Calculated properties

With SevenNet-0 (machine-learned potential), we obtain for the Ni_Pt defect in orthorhombic La2PtAuZn4 (Amm2, no. 38) (on 1 of 4 sublattice sites) a substitution energy of 1.4 eV.